DFT results

Calculations on orthorhombic ZnAlSbTe in Pmm2, No. 25 with r²SCAN+rVV10 yield a ρ of 4.93 g/cc and a cohesive energy Ec of 3.01 eV per atom. Calculations on orthorhombic SmScO3 (samarium scandate) in Ibca, No. 73 with r2SCAN meta-GGA yield a ρ of 5.74 g/cc and an energy relative to the most stable decomposition products of 101 meV per atom.